{"formula": "RhFe₃ (103) surface", "sg": "P4/mmm", "xc": "r2SCAN", "electron work function [eV]": 4.4}
{"formula": "Co₃Fe", "sg": "P-6m2", "xc": "r2SCAN", "V/N [A^3/atom]": 11}
{"formula": "SnBe₂GeP₄", "sg": "I-4", "xc": "r2SCAN", "formation energy [eV/atom]": -0.3}
{"formula": "rock-salt SrO", "sg": "Fm-3m", "xc": "derived from AFQMC on cohesion (with the RPA's size correction)", "correlation part of the cohesive energy [eV/atom]": 1.88}